Calculated properties

Task: estimate the r2SCANh result for Ag16ScB15Se32 (I-4, No. 82).
Answer: average volume per atom 20 Å^3/atom

Task: estimate the DFT-r2SCAN result for Sr3In2UO9 (P21/c).
Answer: modulus of rigidity (G) 60 GPa and Young's modulus 157 GPa

Q: What does r2SCAN+rVV10 give for AuGeAs (C2, No. 5)?
A: The bulk elastic modulus is 80 GPa.

Task: estimate the DFT-r2SCAN result for LaZn2PN4 (I-42m, No. 121).
Answer: formation energy -0.9 eV per atom

Task: estimate the DFT-r2SCAN result for Hf3FeN (Cmcm, No. 63).
Answer: Wulff shape elongation 1.05, equilibrium morphology flatness 1.02, area fraction of the dominant facet family in the Wulff shape 29 %, ⟨γ⟩_Wulff 2.149 J m⁻², energy of formation for a particle 5 nanometres in size -0.607 eV per atom and particle sphericity from the Wulff construction 0.94

Task: estimate the DFT-r2SCAN result for NaZnGe (P21/c, No. 14).
Answer: ρ 4.36 g cm⁻³, energy above the convex hull of competing phases 22 meV/atom, atomization energy per atom 2.29 eV per atom and density of states at the Fermi level 0.12 per eV per atom

Q: What does DFT-r2SCAN give for a (10-1)-oriented KV3O7 surface (C2/m, No. 12)?
A: The surface energy per unit area is 0.5 J m⁻².

Q: What does r2SCAN+U+rVV10 give for a (100)-oriented BiCrO3 surface (Pnma, No. 62) (atoms: as cut, against: GaAs)?
A: The semilocal ionization energy is 6.51 eV, the EA (semi-local DFT) is 4.08 eV, the conduction-band discontinuity ΔEC with respect to GaAs (no hybrid-functional correction) is 0.01 eV, the semilocal valence band offset (hole barrier) from GaAs is 1.38 eV and the semilocal min(CBO, VBO) vs. GaAs is 0.01 eV.

Q: What does a hydrogen-like model (on r2SCAN's band mass) give for a substitutional zinc impurity at the bismuth site in Bi2ZrO5 (Pnma, No. 62) (remark: a hydrogen-like estimate)?
A: The acceptor charge transition level referenced to the VBM is 0.00 eV and the depth ΔE of the deepest defect level from the closer of Ec and Ev is 0.00 eV.

Q: What does DFT-r2SCAN give for AgInCr4S8 thiospinel?
A: The Wulff shape elongation is 1, the equilibrium morphology flatness is 1, the area fraction of the dominant facet family in the Wulff shape is 58 %, the ⟨γ⟩_Wulff is 0.67 J m⁻², the energy of formation for a particle 5 nanometres in size is -0.846 eV per atom and the particle sphericity from the Wulff construction is 0.908.

Task: estimate the r2SCAN+U result for Li9Mn7O16 (P-1).
Answer: average volume per atom 9 Å^3/atom

Q: What does DFT-r2SCAN give for a (11-1)-oriented Hf5Zr3N2 surface (C2/m, No. 12)?
A: The surface energy per unit area is 2.0 J m⁻².